Calculated properties

Crystal & Space group & System & Functional & Result \\
\hline
Ba1 In2 Pd1 Pt1 & P4/nmm, #129 & Vac_Pd (q = 0) defect, 30-atom host supercell, chemical potentials taken from the elemental phases & DFT (r2SCAN) & formation energy E_f 1.0 eV \\
GeSbTe3 & - & sheet & DFT (r2SCAN) & unit-cell edge length a 4.095 Å; unit-cell parameter b 7.132 Å; vertical distance between the top and bottom atoms 7.340 Å \\
Ag4 Cu1 & Pmmm, #47 & (110) surface, 9.1 Å thick film & DFT (r2SCAN) & E_surf 1.0 J/m^2 \\
Cu2CoSiO5 & C2/m & - & DFT (r2SCAN) & unit-cell edge length a 9.454 Å; unit-cell parameter b 6.215 Å; c lattice constant 7.912 Å \\